We ran PBEsol on a neutral Se vacancy (site 4 of 5) in rhombohedral Zn3Be2Se5 (R3m, #160) (40 atoms/cell) and found that its calculated maximum bandgap in the neighbourhood of the Fermi energy is 0.968 eV and its calculated energy separation between the highest filled and lowest empty states is 0.968 eV.